Calculated properties

Ge(111):H with one H on every top-layer Ge atom, plus 4.8 adsorbed H per nm², 1.25 nm² cell
functional: r2SCAN+rVV10
remark: a rebuilt layer, which a real surface needn't reach
⟨q_Bader⟩ before modification, lifted surface Ge bonded to 3 added H: 0.00 e
mean Bader charge after the modification, lifted surface Ge bonded to 3 H of the added atoms: 0.97 e
average length of the intact Ge–Ge back bonds before surface modification, for a lifted surface Ge that binds 3 added H: 2.438 Å
average length of the intact Ge–Ge back bonds after surface modification, for a lifted surface Ge bonded to 3 added H: 2.414 Å

initially bare Ta(110), after adsorbing 9.8 Cl per nm², 0.92 nm² cell
functional: r2SCAN+rVV10
mean net atomic charge (Bader) before modification, surface Ta that gains 2 added Cl neighbours: -0.12 e
final-state mean Bader charge of surface tantalum bonded to 2 added Cl: 0.34 e
dbb(Ta–Ta), mean over intact back bonds, before modification, surface Ta bonded to 2 added Cl: 2.825 Å
average length of the unbroken Ta–Ta back bonds after surface modification, for surface Ta atoms with 2 added Cl attached: 2.839 Å

initially bare m-WO3(001) after substitution of 5.5 O/nm² by 2 Br per O removed, 1.08 nm² cell
functional: r2SCAN+rVV10
remark: a rebuilt layer, which a real surface needn't reach
mean net atomic charge (Bader) before modification, surface W that gains 1 added Br neighbours: 3.12 e
final-state mean Bader charge of surface tungsten bonded to 1 added Br: 3.00 e
starting mean length of the surviving W–O back bonds at surface W to which 1 added Br will be bonded: 1.937 Å
average backbond length to O after the modification for surface W bound to 1 of the added Br (intact backbonds only): 1.890 Å

formerly bare NbN(100) after exchanging 1.3 N per nm² for F at 3 F per N, 0.78 nm² cell
functional: r2SCAN+rVV10
mean net atomic charge (Bader) before modification, surface Nb that gains 1 added F neighbours: 1.81 e
final-state mean Bader charge of surface niobium bonded to 1 added F: 2.16 e
starting mean length of the surviving Nb–N back bonds at surface Nb to which 1 added F will be bonded: 2.190 Å
average backbond length to N after the modification for surface Nb bound to 1 of the added F (intact backbonds only): 2.236 Å

initially bare α-Al2O3(1-102), after replacing 12.3 O per nm² by S, 1.22 nm² cell
functional: r2SCAN+rVV10
remark: a rebuilt layer, which a real surface needn't reach
⟨q_Bader⟩ before modification, lifted surface Al bonded to 4 added S: 2.58 e
mean Bader charge after the modification, lifted surface Al bonded to 4 S of the added atoms: 2.36 e

F/Pd(111) with 7.6 F atoms nm⁻² adsorbed on the originally clean surface, 0.79 nm² cell
functional: r2SCAN+rVV10
remark: a rebuilt layer, which a real surface needn't reach; its electronic state is in doubt; r2SCAN+rVV10's magnetism here may be an artefact
⟨q_Bader⟩ before modification, lifted surface Pd bonded to 4 added F: -0.04 e
mean Bader charge after the modification, lifted surface Pd bonded to 4 F of the added atoms: 1.14 e
average length of the intact Pd–Pd back bonds before surface modification, for a lifted surface Pd that binds 4 added F: 2.751 Å
average length of the intact Pd–Pd back bonds after surface modification, for a lifted surface Pd bonded to 4 added F: 3.160 Å

pristine 4H-SiC(11-20) slab after HCl adsorption at 11.2 per nm², 1.07 nm² cell
functional: r2SCAN+rVV10
remark: a rebuilt layer, which a real surface needn't reach
⟨q_Bader⟩ before modification, lifted surface Si bonded to 2 added Cl: 2.74 e
mean Bader charge after the modification, lifted surface Si bonded to 2 Cl of the added atoms: 2.90 e
mean interatomic distance r(Si–C) in the unmodified structure for back bonds that remain intact when surface Si binds 2 added Cl and is lifted: 1.762 Å
mean intact Si–C back-bond length after modification for a raised surface Si atom bound to 2 added Cl: 1.906 Å

initially bare Al(100), after adsorbing 6.3 S per nm², 1.27 nm² cell
functional: r2SCAN+rVV10
remark: a rebuilt layer, which a real surface needn't reach
mean net atomic charge (Bader) before modification, surface Al that gains 1 added S neighbours: 0.00 e
dbb(Al–Al), mean over intact back bonds, before modification, surface Al bonded to 1 added S: 2.839 Å
average length of the unbroken Al–Al back bonds after surface modification, for surface Al atoms with 1 added S attached: 2.974 Å